Simulation summary

Q: What does PBEsol+DMFT give for Ta<sub>2</sub>WMo (No. 99)?
A: The largest long-lived d-shell local moment in the paramagnetic state is 0.066 μ_B, the largest instantaneous d-shell moment m<sub>inst</sub> is 1.720 μ_B and the effective mass enhancement is 1.018.

Task: estimate the PBEsol+DMFT result for CoAu3 (P4/mmm) (remark: not the ground state).
Answer: largest long-lived d-shell local moment in the paramagnetic state 1.808 μ_B and largest instantaneous d-shell moment m<sub>inst</sub> 1.938 μ_B

Task: estimate the PBEsol+DMFT result for Co<sub>2</sub>B (No. 140).
Answer: largest long-lived d-shell local moment in the paramagnetic state 0.463 μ_B, largest instantaneous d-shell moment m<sub>inst</sub> 1.493 μ_B and effective mass enhancement 1.777

Q: What does PBEsol+DMFT give for Ba<sub>2</sub>SrRuO<sub>6</sub> (No. 87) (-1% biaxial strain in the (001) plane) (remark: not the ground state)?
A: The largest long-lived d-shell local moment in the paramagnetic state is 1.433 μ_B, the largest instantaneous d-shell moment m<sub>inst</sub> is 2.091 μ_B and the effective mass enhancement is 2.273.

Task: estimate the PBEsol+DMFT result for L12 Ni3Sn (Pm-3m).
Answer: largest long-lived d-shell local moment in the paramagnetic state 0.092 μ_B, largest instantaneous d-shell moment m<sub>inst</sub> 0.986 μ_B and effective mass enhancement 1.600

Task: estimate the PBEsol+DMFT result for MnRu (No. 51).
Answer: largest long-lived d-shell local moment in the paramagnetic state 0.581 μ_B, largest instantaneous d-shell moment m<sub>inst</sub> 2.197 μ_B and effective mass enhancement 1.531

Task: estimate the PBEsol+DMFT result for Fe2Co3Ni (P4mm).
Answer: largest long-lived d-shell local moment in the paramagnetic state 1.997 μ_B and largest instantaneous d-shell moment m<sub>inst</sub> 2.491 μ_B

Task: estimate the PBEsol+DMFT result for Pt7Ni2 (P-31m) (+2.4% biaxial strain in the (11-20) plane).
Answer: largest long-lived d-shell local moment in the paramagnetic state 0.606 μ_B, largest instantaneous d-shell moment m<sub>inst</sub> 1.067 μ_B and effective mass enhancement 1.588

Q: What does PBEsol+DMFT give for Ni<sub>6</sub>SiGa (No. 123)?
A: The largest long-lived d-shell local moment in the paramagnetic state is 0.139 μ_B, the largest instantaneous d-shell moment m<sub>inst</sub> is 1.012 μ_B and the effective mass enhancement is 1.566.

Q: What does PBEsol+DMFT give for RuCu<sub>8</sub> (No. 139)?
A: The largest long-lived d-shell local moment in the paramagnetic state is 0.420 μ_B, the largest instantaneous d-shell moment m<sub>inst</sub> is 1.490 μ_B and the effective mass enhancement is 1.212.

Q: What does PBEsol+DMFT give for MgZnHfTiN<sub>4</sub> (No. 10) (+1.2% biaxial strain in the (001) plane)?
A: The largest long-lived d-shell local moment in the paramagnetic state is 0.000 μ_B and the largest instantaneous d-shell moment m<sub>inst</sub> is 1.300 μ_B.

Q: What does PBEsol+DMFT give for Hf<sub>2</sub>Ti<sub>2</sub>CN<sub>3</sub> (No. 65)?
A: The largest long-lived d-shell local moment in the paramagnetic state is 0.124 μ_B, the largest instantaneous d-shell moment m<sub>inst</sub> is 1.447 μ_B and the effective mass enhancement is 1.158.

Task: estimate the PBEsol+DMFT result for Ca<sub>2</sub>HfNbSb<sub>4</sub> (No. 10).
Answer: largest long-lived d-shell local moment in the paramagnetic state 0.532 μ_B, largest instantaneous d-shell moment m<sub>inst</sub> 1.845 μ_B and effective mass enhancement 1.290

Task: estimate the PBEsol+DMFT result for Ti<sub>4</sub>InN<sub>2</sub>S (No. 187).
Answer: largest long-lived d-shell local moment in the paramagnetic state 0.122 μ_B, largest instantaneous d-shell moment m<sub>inst</sub> 1.554 μ_B and effective mass enhancement 1.204

Q: What does PBEsol+DMFT give for CuCoP (F-43m)?
A: The largest long-lived d-shell local moment in the paramagnetic state is 0.260 μ_B, the largest instantaneous d-shell moment m<sub>inst</sub> is 1.416 μ_B and the effective mass enhancement is 1.379.

Task: estimate the PBEsol+DMFT result for TiNi<sub>2</sub>Cu (No. 123).
Answer: largest long-lived d-shell local moment in the paramagnetic state 0.072 μ_B, largest instantaneous d-shell moment m<sub>inst</sub> 1.608 μ_B and effective mass enhancement 1.225

Q: What does PBEsol+DMFT give for Ta<sub>6</sub>MoW<sub>3</sub> (No. 38)?
A: The largest long-lived d-shell local moment in the paramagnetic state is 0.089 μ_B, the largest instantaneous d-shell moment m<sub>inst</sub> is 1.718 μ_B and the effective mass enhancement is 1.013.

Q: What does PBEsol+DMFT give for AlVO4 (P2/c)?
A: The largest long-lived d-shell local moment in the paramagnetic state is 0.042 μ_B and the largest instantaneous d-shell moment m<sub>inst</sub> is 1.440 μ_B.

Q: What does PBEsol+DMFT give for Si<sub>6</sub>MoWCo<sub>4</sub> (No. 139)?
A: The largest long-lived d-shell local moment in the paramagnetic state is 0.178 μ_B, the largest instantaneous d-shell moment m<sub>inst</sub> is 1.731 μ_B and the effective mass enhancement is 1.165.

Task: estimate the PBEsol+DMFT result for Ca<sub>2</sub>PdRh (No. 225) (on the lattice of Ca2PdAu).
Answer: largest long-lived d-shell local moment in the paramagnetic state 0.031 μ_B, largest instantaneous d-shell moment m<sub>inst</sub> 0.910 μ_B and effective mass enhancement 1.047

Task: estimate the PBEsol+DMFT result for CuZn2As2O8 (P-1).
Answer: largest long-lived d-shell local moment in the paramagnetic state 0.860 μ_B and largest instantaneous d-shell moment m<sub>inst</sub> 0.940 μ_B

Q: What does PBEsol+DMFT give for Cr3Si (Pm-3n)?
A: The largest long-lived d-shell local moment in the paramagnetic state is 0.098 μ_B, the largest instantaneous d-shell moment m<sub>inst</sub> is 1.919 μ_B and the effective mass enhancement is 1.240.

Task: estimate the PBEsol+DMFT result for NiCu<sub>2</sub>Sn<sub>2</sub> (No. 187).
Answer: largest long-lived d-shell local moment in the paramagnetic state 0.026 μ_B, largest instantaneous d-shell moment m<sub>inst</sub> 0.911 μ_B and effective mass enhancement 1.062

Q: What does PBEsol+DMFT give for TiWAl (Cmcm)?
A: The largest long-lived d-shell local moment in the paramagnetic state is 0.080 μ_B, the largest instantaneous d-shell moment m<sub>inst</sub> is 1.580 μ_B and the effective mass enhancement is 1.051.